Computed values

At the optB88-vdW level, a two-dimensional structure of GaAl2InSe6 (biaxial in-plane strain ε = +2.4%) shows a hole effective mass (harmonic mean over directions) of 0.585 mₑ.